Within r2SCAN+rVV10, B2H6 adsorbed on Si(111), with one Cl on each top Si atom (coverage 0.87 per nm², intact) is found to have a shortest non-bonded adsorbate B to surface Cl distance of 3.47 Å and a largest B-H bond length change upon adsorption of 0.002 Å.